Calculated properties

* Mg31ZnO32 [Pm-3m]: r2SCAN E above hull 3 meV/atom, cohesive energy of the solid 5.20 eV/atom, calculated density 3.71 g/cm^3
* Li6UO6 [R-3m, rhombohedral], electrons: r2SCAN with spin–orbit coupling (remark: The electrons are so heavy that they may hop rather than move in bands, which the calculation assumes) (PF/τ)_max (300 K) 0.34 ×10¹⁰ W/(m K² s), (PF/τ)_max (600 K) 0.17 ×10¹⁰ W/(m K² s), (PF/τ)_max (900 K) 0.12 ×10¹⁰ W/(m K² s)
* Ca2PtO4 [Cmmm, orthorhombic], 600 K: r2SCAN median phonon MFP for thermal transport 22 nm, median velocity of the phonons responsible for heat conduction 3.2 km/s, median phonon lifetime (heat-carrying modes) 7.0 ps
* MnInAlTe4 [I-4]: r2SCAN+rVV10 and PBEsol+U ε(0) 11.0
* ZnGaPS [R3m]: r2SCAN (remark: without LO-TO splitting) highest Γ-point phonon frequency 375 cm⁻¹
* TlAlCl4 [Pnma, orthorhombic], holes: HSE06 with spin–orbit coupling Seebeck coefficient at room temperature and a carrier concentration of 1e+18 cm⁻³ 640 μV/K, Seebeck coefficient at room temperature and a carrier concentration of 1e+19 cm⁻³ 442 μV/K, Seebeck coefficient at room temperature and a carrier concentration of 1e+20 cm⁻³ 248 μV/K, Seebeck coefficient at room temperature and a carrier concentration of 1e+21 cm⁻³ 84 μV/K
* AlSb [P42/mnm, tetragonal], electrons: HSE06 with spin–orbit coupling Seebeck coefficient at 600 K and a carrier concentration of 1e+18 cm⁻³ -476 μV/K, Seebeck coefficient at 600 K and a carrier concentration of 1e+19 cm⁻³ -284 μV/K, Seebeck coefficient at 600 K and a carrier concentration of 1e+20 cm⁻³ -135 μV/K, Seebeck coefficient at 600 K and a carrier concentration of 1e+21 cm⁻³ -77 μV/K
* Sc2S3 [C2/c, monoclinic], electrons: HSE06 with spin–orbit coupling Seebeck coefficient at 900 K and a carrier concentration of 1e+18 cm⁻³ -657 μV/K, Seebeck coefficient at 900 K and a carrier concentration of 1e+19 cm⁻³ -459 μV/K, Seebeck coefficient at 900 K and a carrier concentration of 1e+20 cm⁻³ -271 μV/K, Seebeck coefficient at 900 K and a carrier concentration of 1e+21 cm⁻³ -108 μV/K
* BaZnO2 [P3121, trigonal]: r2SCAN max. longitudinal piezo coefficient e 0.73 C/m², longitudinal piezoelectric d constant maximised over direction 11.4 pC/N, largest shear piezoelectric modulus d 22.9 pC/N, magnitude of the piezoelectric charge constant under hydrostatic pressure 0.0 pC/N, highest longitudinal piezoelectric coefficient g 85.1 mV m/N, largest electromechanical coupling k_t² 3.2 %
* K2Ce(PO4)2 [I41/amd]: r2SCAN (remark: has imaginary modes; without LO-TO splitting) highest Γ-point phonon frequency 1142 cm⁻¹
* Sr3CuIrO6 [C2/c, monoclinic]: r2SCAN rms displacement u_rms of Ir along [100] at T = 298 K 0.057 Å, b-axis RMS displacement of Ir at 298 K 0.059 Å, u_rms,∥c(Ir, 298 K) 0.055 Å, rms displacement u_rms of O along [100] at T = 298 K 0.083 Å, b-axis RMS displacement of O at 298 K 0.091 Å, u_rms,∥c(O, 298 K) 0.080 Å
* CuMg2GaSe4 [I-42m, tetragonal]: r2SCAN with spin–orbit coupling intrinsic Seebeck coefficient along the a axis at 900 K -682 μV/K, intrinsic Seebeck coefficient along the c axis at 900 K -715 μV/K
* vysotskite (PdS) [P42/m]: r2SCAN with spin–orbit coupling (remark: The undoped crystal's own electrons and holes change the coefficient by 10 μV/K or more up to 10¹⁹ per cm³ at 300 K, up to 10²⁰ at 600 K and up to 10²¹ at 900 K, and the second set's often at heavier doping and lower temperature too. Those values, of which some even have their sign reversed, hang on the gap, and on giving electrons and holes the same relaxation time. r2SCAN usually makes a gap too narrow. HSE06 gives these bands a gap of 0.87 eV) a-axis electrical conductivity per relaxation time σ/τ of the undoped material at room temperature 0.10 ×10¹⁸ per Ω m s, a-axis electrical conductivity per relaxation time σ/τ of the undoped material at 600 K 1.5 ×10¹⁸ per Ω m s, a-axis electrical conductivity per relaxation time σ/τ of the undoped material at 900 K 4.4 ×10¹⁸ per Ω m s, intrinsic electrical conductivity in the c direction divided by the relaxation time at room temperature 0.13 ×10¹⁸ per Ω m s, intrinsic electrical conductivity in the c direction divided by the relaxation time at 600 K 1.6 ×10¹⁸ per Ω m s, intrinsic electrical conductivity in the c direction divided by the relaxation time at 900 K 4.2 ×10¹⁸ per Ω m s
* TlNdTe2 [R-3m, rhombohedral], 300 K: r2SCAN+rVV10 third-order anharmonic force in classically sampled thermal configurations as a percent of the harmonic force 23, four-phonon scattering as a percentage of all scattering of heat-carrying phonons 16, tunnelling contribution as a percentage of thermal conductivity 6
* LaCuW2O8 [P-1, triclinic], electrons: HSE06 with spin–orbit coupling (PF/τ)_max (300 K) 9.6 ×10¹⁰ W/(m K² s), (PF/τ)_max (600 K) 19 ×10¹⁰ W/(m K² s), (PF/τ)_max (900 K) 23 ×10¹⁰ W/(m K² s)
* CsMgI3 [P63/mmc, hexagonal]: r2SCAN+rVV10 atomic volume 40.1 Å³/atom
* mullite-type PbAlO(BO3), electrons: HSE06 with spin–orbit coupling Seebeck coefficient at 600 K and a carrier concentration of 1e+18 cm⁻³ -704 μV/K, Seebeck coefficient at 600 K and a carrier concentration of 1e+19 cm⁻³ -506 μV/K, Seebeck coefficient at 600 K and a carrier concentration of 1e+20 cm⁻³ -308 μV/K, Seebeck coefficient at 600 K and a carrier concentration of 1e+21 cm⁻³ -119 μV/K
* Ba3Ta6Si4O26 [P-62m]: r2SCAN powder d_eff 0.55 pm/V, largest nonlinear optical coefficient d with fundamental and second harmonic polarised in the same direction 0.79 pm/V, Miller's ratio 0.024 pm/V
* TaPtGa [F-43m, cubic], 300 K: r2SCAN third-order anharmonic force in classically sampled thermal configurations as a percent of the harmonic force 13, four-phonon scattering as a percentage of all scattering of heat-carrying phonons 5, tunnelling contribution as a percentage of thermal conductivity 1
* Mg15ZnO16 [P4/mmm, tetragonal], electrons: HSE06 with spin–orbit coupling Seebeck coefficient at 600 K and a carrier concentration of 1e+18 cm⁻³ -452 μV/K, Seebeck coefficient at 600 K and a carrier concentration of 1e+19 cm⁻³ -258 μV/K, Seebeck coefficient at 600 K and a carrier concentration of 1e+20 cm⁻³ -96 μV/K
* TlBr2 [Pnna, orthorhombic], holes: HSE06 with spin–orbit coupling Seebeck coefficient at room temperature and a carrier concentration of 1e+18 cm⁻³ 620 μV/K, Seebeck coefficient at room temperature and a carrier concentration of 1e+19 cm⁻³ 423 μV/K, Seebeck coefficient at room temperature and a carrier concentration of 1e+20 cm⁻³ 235 μV/K, Seebeck coefficient at room temperature and a carrier concentration of 1e+21 cm⁻³ 85 μV/K
* ZnAlON [Pca21, orthorhombic]: r2SCAN F_vib including zero-point energy at 50 K 79 meV/atom, F_vib including zero-point energy at 100 K 78 meV/atom, F_vib including zero-point energy at 200 K 72 meV/atom, F_vib including zero-point energy at 298 K 59 meV/atom, F_vib including zero-point energy at 600 K -14 meV/atom, F_vib including zero-point energy at 1000 K -165 meV/atom
* ZnNi3O7 [R-3, rhombohedral]: r2SCAN+U mean onsite force constant of the zinc atoms 174 N/m, mean onsite force constant of the nickel atoms 597 N/m, mean onsite force constant of the oxygen atoms 274 N/m
* YSi2 [P6/mmm, hexagonal]: r2SCAN highest phonon frequency ω_max 436 cm⁻¹
* Cu4In3AlSe8 [P1, triclinic]: r2SCAN with spin–orbit coupling (remark: The undoped crystal's own electrons and holes change the coefficient by 10 μV/K or more up to 10¹⁹ per cm³ at 600 K and up to 10²⁰ at 900 K, and the second set's often at heavier doping and lower temperature too. Those values, of which some even have their sign reversed, hang on the gap, and on giving electrons and holes the same relaxation time. r2SCAN usually makes a gap too narrow. HSE06 gives these bands a gap of 1.01 eV) Seebeck coefficient at zero doping and 300 K with 1/τ(E) ∝ DOS(E) -452 μV/K, Seebeck coefficient at zero doping and 600 K with 1/τ(E) ∝ DOS(E) -200 μV/K, Seebeck coefficient at zero doping and 900 K with 1/τ(E) ∝ DOS(E) -126 μV/K
* SrCu2O2 [I41/amd], holes: r2SCAN with spin–orbit coupling Seebeck coefficient at 900 K and a carrier concentration of 1e+18 cm⁻³ 813 μV/K, Seebeck coefficient at 900 K and a carrier concentration of 1e+19 cm⁻³ 615 μV/K, Seebeck coefficient at 900 K and a carrier concentration of 1e+20 cm⁻³ 417 μV/K, Seebeck coefficient at 900 K and a carrier concentration of 1e+21 cm⁻³ 224 μV/K
* LTT La2NiO4: r2SCAN+U u_rms,∥c(La, 298 K) 0.062 Å, rms displacement of La perpendicular to c at 298 K 0.080 Å, u_rms,∥c(Ni, 298 K) 0.097 Å, rms displacement of Ni perpendicular to c at 298 K 0.057 Å, u_rms,∥c(O, 298 K) 0.093 Å, rms displacement of O perpendicular to c at 298 K 0.098 Å
* RbLaSeS [R3m]: r2SCAN+rVV10 F_vib including zero-point energy at 50 K 22 meV/atom, F_vib including zero-point energy at 100 K 17 meV/atom, F_vib including zero-point energy at 200 K -9 meV/atom, F_vib including zero-point energy at 298 K -46 meV/atom, F_vib including zero-point energy at 600 K -202 meV/atom, F_vib including zero-point energy at 1000 K -470 meV/atom
* CuC2O2N2H10Cl2 [P-1, triclinic]: r2SCAN+rVV10 and HSE06 highest polar longitudinal optical phonon frequency 3392 cm⁻¹
* Li2P2S6 [C2/m, monoclinic]: r2SCAN (remark: without LO-TO splitting) highest Γ-point phonon frequency 643 cm⁻¹
* Sr2As2O7 [C2/m, monoclinic]: r2SCAN (remark: has imaginary modes; without LO-TO splitting) highest Γ-point phonon frequency 909 cm⁻¹
* MgMnF5 [P-1, triclinic]: r2SCAN+U mean onsite force constant of the magnesium atoms 172 N/m, mean onsite force constant of the manganese atoms 426 N/m, mean onsite force constant of the fluorine atoms 132 N/m